crystal, symmetry, case, method, result
Ga3AlO6, Cm, -0.8% biaxial strain in the (001) plane, GFN1-xTB (tight binding), strain energy Es 1.098 meV per atom; avg. in-plane stress (+ = tension) -2.011 GPa
WMo3O12, -, "sheet, +1% uniaxial strain in its plane, at right angles to a shortest lattice vector", DFT (r2SCAN), strain energy Es 0.899 meV per atom; uniaxial stress (tension positive) 1.978 N/m
tetragonal Fe₂LaP₂, "I4/mmm, no. 139", (001) plane strained biaxially by -0.8%, MACE-MPA-0 (machine-learned potential), strain energy Es 1.395 meV per atom; avg. in-plane stress (+ = tension) -1.741 GPa
Si2GeO6, C222, -0.8% biaxial strain in the (001) plane, DFT (PBEsol), strain energy Es 0.744 meV per atom; avg. in-plane stress (+ = tension) -0.926 GPa